Computed values

r2SCAN+rVV10 predicts that a neutral vacancy on the phosphorus sublattice in P₂S₇Zr (Fddd) (at the P-rich extreme) has an energy of formation with atoms fixed at their unrelaxed positions of 6.57 eV and a change in net magnetic moment of 1 μB.

DFT (r2SCAN) gives a neutral vacancy on the indium sublattice in Au₂In₂Sr (Pnma) (4c site (0.1, 0.25, 0.45), under In-rich conditions) (remark: ends as Au on In's site beside a vacancy of Au) an energy of formation with atoms fixed at their unrelaxed positions of 1.50 eV.

DFT (r2SCAN) gives a neutral Sr vacancy in SrB6 (Pm-3m) (Sr-rich) an energy of formation with atoms fixed at their unrelaxed positions of 5.96 eV and a change in net magnetic moment of 0.0 μB.

DFT (r2SCAN) gives a neutral Mg vacancy in CaMg3SiN4 (I41/a) (site 16f at 0.02 0.09 0.06, Mg-rich) an energy of formation with atoms fixed at their unrelaxed positions of 6.00 eV and a change in net magnetic moment of 2 μB.

DFT (r2SCAN) predicts that a neutral vacancy on the oxygen sublattice in niobium monoxide (Pm3̄m) (at the O-rich extreme) has an energy of formation with atoms fixed at their unrelaxed positions of 6.44 eV and a change in net magnetic moment of 0.0 μB.

DFT (r2SCAN) predicts that a neutral vacancy on the yttrium sublattice in Sn₁₀Y₁₁ (I4/mmm) (Wyckoff position 16n (0, 0.33, 0.4), Y-rich limit) has an energy of formation with atoms fixed at their unrelaxed positions of 2.54 eV.

r2SCAN+rVV10 predicts that a neutral vacancy on the zinc sublattice in ordered Hg₀.₂₅Zn₀.₇₅Se (Pmn2₁) (2a site (0, 0.83, 0.49), Zn-rich conditions) has an energy of formation with atoms fixed at their unrelaxed positions of 3.70 eV.

DFT (r2SCAN) gives a neutral vacancy on the calcium sublattice in Ca₃Ir₄Si₄ (I4̄3m) (at the Ca-rich extreme) an energy of formation with atoms fixed at their unrelaxed positions of 3.20 eV and a change in net magnetic moment of 0.0 μB.

DFT (r2SCAN) predicts that a neutral vacancy on the nitrogen sublattice in C₃NTi₄ (Pm3̄m) (at the N-rich extreme) has an energy of formation with atoms fixed at their unrelaxed positions of 3.86 eV and a change in net magnetic moment of 0.0 μB.

DFT (r2SCAN) predicts that a neutral vacancy on the gallium sublattice in ordered In₀.₁₂₅Ga₀.₈₇₅N (Cm) (2a site (0.5, 0, 0.01), Ga-rich conditions) has an energy of formation with atoms fixed at their unrelaxed positions of 8.02 eV and a change in net magnetic moment of 3 μB.

DFT (r2SCAN) predicts that a neutral vacancy on the strontium sublattice in Ni₅P₃Sr (Cmcm) (at the Sr-rich extreme) has an energy of formation with atoms fixed at their unrelaxed positions of 3.46 eV and a change in net magnetic moment of 0.0 μB.

DFT (r2SCAN) gives a neutral Zn vacancy in La2ZnPtO6 (P21/c) (Zn-rich) an energy of formation with atoms fixed at their unrelaxed positions of 5.37 eV and a change in net magnetic moment of 0.0 μB.

DFT (r2SCAN) gives a neutral vacancy on the titanium sublattice in η-carbide-type Cu₃OTi₃ (at the Ti-rich extreme) an energy of formation with atoms fixed at their unrelaxed positions of 2.27 eV and a change in net magnetic moment of -2.6 μB.

DFT (r2SCAN) predicts that a neutral vacancy on the scandium sublattice in HgScSmTl (F4̄3m) (at the Sc-rich extreme) has an energy of formation with atoms fixed at their unrelaxed positions of 1.23 eV and a net magnetic moment change without the 4f contribution of -2.2 μB.

DFT (r2SCAN) predicts that a neutral vacancy on the iron sublattice in L12 Fe₃Ge (at the Fe-rich extreme) has an energy of formation with atoms fixed at their unrelaxed positions of 1.42 eV and a change in net magnetic moment of -2.7 μB.

r2SCAN+rVV10 predicts that a neutral vacancy on the chlorine sublattice in tritellurium dichloride (P2₁/c) (Wyckoff 4e, x = 0.22, y = 0.51, z = 0.67, chlorine-rich growth conditions) has an energy of formation with atoms fixed at their unrelaxed positions of 2.27 eV and a change in net magnetic moment of 1 μB.